Simulation summary

At the r²SCAN level, the 24 In atoms in a-InZnO (In:Zn = 1:2) (undefected host, quenched structure no. 7) (remark: such values missed their lab check, which had only other elements; a learned potential made the glass) shows a mean absolute ¹¹⁵In NQCC (C_Q) over all In nuclei of 191 MHz, a mean abs(C_Q) of ¹¹⁵In (8 sites, In–O CN = 5) of 189 MHz and a mean abs(C_Q) of ¹¹⁵In (16 sites, In–O CN = 6) of 192 MHz.
According to HSE06 on r2SCAN geometries, the 12 In atoms in amorphous mixed oxide of indium, gallium and zinc in the atomic proportions 1:4:1 (undefected host, quenched structure no. 7) (remark: such values missed their lab check, which had only other elements; a learned potential made the glass) has a mean absolute ¹¹⁵In NQCC (C_Q) over all In nuclei of 192 MHz, a mean abs(C_Q) of ¹¹⁵In (6 sites, In–O CN = 5) of 179 MHz and a mean abs(C_Q) of ¹¹⁵In (6 sites, In–O CN = 6) of 204 MHz.